Simulation summary

We ran HSE06 (relaxed in HSE06) on substitutional Cl on the O site in amorphous In-Ga-O (In:Ga = 1:5) (O site originally coordinated by two Ga at 1.87 and 1.89 Å and one In at 2.13 Å) (remark: a learned potential made the glass; not checked against measurements; one site in one model; includes a lasting rearrangement of the glass) and found that its Fermi level, counted upwards from the conduction band minimum, at which the ion takes two electrons and parts into a neutral O vacancy and a distant ion (charge +1) is 0.30 eV. When F occupying the oxygen site in amorphous 1:2:1 In-Ga-Zn oxide (O site originally coordinated by Zn (1.99 Å), two In (2.16 and 2.23 Å) and Ga (2.18 Å)) is calculated with r2SCAN (remark: a learned potential made the glass; not checked against measurements; one site in one model), the Fermi level, counted upwards from the conduction band minimum, at which the ion takes two electrons and parts into a neutral O vacancy and a distant ion (charge +1) is 0.49 eV. When Cl occupying the oxygen site in amorphous 1:4:1 In-Ga-Zn oxide (site-averaged) is calculated with HSE06 (remark: a learned potential made the glass; not checked against measurements; the sites that gave a value needn't be typical; some of the neutral vacancies are shallow in r2SCAN, and may ionise in a larger cell), the Fermi level, counted upwards from the conduction band minimum, at which the ion takes two electrons and parts into a neutral O vacancy and a distant ion (charge +1) is 0.30 eV. When substitutional F on the O site in amorphous In-Ga-O (In:Ga = 1:2) (O site originally coordinated by two Ga at 1.84 and 1.88 Å and one In at 2.17 Å) is calculated with HISS (remark: a learned potential made the glass; not checked against measurements; one site in one model), the Fermi level, counted upwards from the conduction band minimum, at which the ion takes two electrons and parts into a neutral O vacancy and a distant ion (charge +1) is 0.15 eV. We ran HISS on substitutional F on the O site in amorphous Ga-Zn-O (Ga:Zn = 2:1) (O site originally coordinated by two Ga at 1.80 and 1.84 Å and one Zn at 2.13 Å) (remark: a learned potential made the glass; not checked against measurements; one site in one model) and found that its Fermi level, counted upwards from the conduction band minimum, at which the ion takes two electrons and parts into a neutral O vacancy and a distant ion (charge +1) is -0.48 eV. When F occupying the oxygen site in amorphous 4:2:3 In-Ga-Zn oxide (O site with Ga–O = 1.80 Å, Zn–O = 1.89 Å and In–O = 2.14 Å before defect formation) is calculated with HSE06 (relaxed in HSE06) (remark: a learned potential made the glass; not checked against measurements; one site in one model), the Fermi level, counted upwards from the conduction band minimum, at which the ion takes two electrons and parts into a neutral O vacancy and a distant ion (charge +1) is 0.53 eV. We ran r2SCAN on substitutional F on the O site in amorphous In-Zn-O (In:Zn = 5:1) (in place of an O atom that had three In nearest neighbors at 2.04, 2.11 and 2.15 Å) (remark: a learned potential made the glass; not checked against measurements; one site in one model) and found that its Fermi level, counted upwards from the conduction band minimum, at which the ion takes two electrons and parts into a neutral O vacancy and a distant ion (charge +1) is 1.15 eV. When F on O's site in amorphous In-Ga oxide (In:Ga = 3:1) (at an O site originally bonded to Ga at 1.93 Å, Ga at 1.93 Å, In at 2.13 Å) is calculated with HSE06 (relaxed in HSE06) (remark: a learned potential made the glass; not checked against measurements; one site in one model), the Fermi level, counted upwards from the conduction band minimum, at which the ion takes two electrons and parts into a neutral O vacancy and a distant ion (charge +1) is 0.76 eV. When one Cl atom replacing one O atom in a-InGaZnO4 at a reduced density of 4.75 g/cm³ (O site with Ga–O = 1.82 Å and In–O = 2.06, 2.11 Å before defect formation) is calculated with HSE06 (relaxed in HSE06) (remark: a learned potential made the glass; not checked against measurements; one site in one model; a lower form of another sort isn't counted), the Fermi level, counted upwards from the conduction band minimum, at which the ion takes two electrons and parts into a neutral O vacancy and a distant ion (charge +1) is -0.44 eV.